Compound & System & Method & Remark & Interstitial-solute segregation energy to the CuAl$_{2}$ fracture surface from bulk CuAl$_{2}$ (negative for favorable segregation) [eV] \\
\hline
B interstitial at the coincidence-site interface between θ-CuAl$_{2}$(001) (Al-terminated) and WC-type TaN(0001) (N-terminated) & interfacial solute density of one atom per 1.08 nm², 3:15 surface cells in coincidence at 15°, TaN side strained by 0.1% and -3.7% & r2SCAN & not checked against measurements; an idealized interface, with no sites tried inside the TaN; may depend strongly on the coverage; the conductor would break within itself first; the fracture surfaces are metastable & -0.91 \\